{"compound": "Hf adatom on a freestanding 2H-MoS2 monolayer", "method": "rev-vdW-DF2", "remark": "a further charge may be stable", "most stable charge with Fermi level in mid gap [e]": 0.00}
{"compound": "Se_S in free-standing monolayer 1T-SnS2", "method": "HSE06 hybrid DFT", "remark": "a charge is only barely stable", "most stable charge with Fermi level in mid gap [e]": 0.00, "highest stable charge [e]": 2, "lowest stable charge [e]": 0.00}
{"compound": "freestanding monolayer h-BN with W substituted at the N site", "method": "HSE06 hybrid DFT", "most stable charge with Fermi level in mid gap [e]": 0.00, "highest stable charge [e]": 1, "lowest stable charge [e]": -1}
{"compound": "Mo-substitutional Ir in freestanding ML 2H-MoTe2", "method": "dielectric-dependent range-separated hybrid r²SCAN", "remark": "a charge is only barely stable", "most stable charge with Fermi level in mid gap [e]": 0.00, "highest stable charge [e]": 2, "lowest stable charge [e]": -1}
{"compound": "W-substitutional Cu in freestanding ML 2H-WS2", "method": "dielectric-dependent range-separated hybrid r²SCAN", "most stable charge with Fermi level in mid gap [e]": 0.00, "highest stable charge [e]": 1, "lowest stable charge [e]": -2}
{"compound": "Mo_Pt in free-standing monolayer 1T-PtSe2", "method": "HSE06 hybrid DFT", "most stable charge with Fermi level in mid gap [e]": 0.00, "highest stable charge [e]": 1, "lowest stable charge [e]": -1}
{"compound": "single Ti adatom on a freestanding 1T-SnSe2 monolayer", "method": "rev-vdW-DF2", "most stable charge with Fermi level in mid gap [e]": 1}
{"compound": "interstitial silicon within the layer of free-standing single-layer 2H-WSe2", "method": "r²SCAN+rVV10", "most stable charge with Fermi level in mid gap [e]": 0.00}